Calculated properties

DFT (PBEsol) predicts that BaSrHf2O6 [Cmmm] has a V/N of 14.1 Å³ per atom. DFT (PBEsol) predicts that ordered In0.75Al0.25N [Pm] ((100)-plane biaxial strain: -0.75%) has a CBM effective mass of 0.07 m0. DFT (PBE) predicts that BaMnSb [Pnma] has a unit cell dimension a of 8.387 angstrom, a unit-cell edge length b of 4.961 angstrom and a c-axis lattice parameter of 8.246 angstrom. DFT (PBE) predicts that Ni7Zn6Ge2 [Fd-3m] has a net spin moment of 0.00 μB per atom. PET-OMat-S (machine-learned potential) gives Zr2NbHfSi4 [Pm] (remark: without LO-TO splitting) a top zone-centre optical mode of 404 cm^-1. SevenNet-l3i5+D3(BJ) (machine-learned potential) predicts that La2ScAlSe6 [P4/mmm] has a V/N of 24.5 Å³ per atom. LDA (VWN) predicts that LaCuOSe [P4/nmm] ((110)-plane biaxial strain: -1.5%) has a CBM effective mass of 0.55 m0. DFT (PBE) predicts that Fe4PtNi3 [C2/m] has a formation energy per atom of -0.11 eV atom⁻¹. B3LYP gives ordered Hf0.25Zr0.75S2 [P-4m2] a calculated E_gap of 2.08 eV. DFT (r2SCAN) gives Cu5CoSbO6 [Cc] a net spin moment of 0.23 μB per atom. PET-MAD-S 1.6 (machine-learned potential) gives K2ZnZrO4 [F-43m] (3 GPa) a V/N of 20.9 Å³ per atom. DFT (PBEsol) predicts that Ga2NP [Pm] (+1% biaxial strain in the (100) plane) has a V/N of 15.6 Å³ per atom.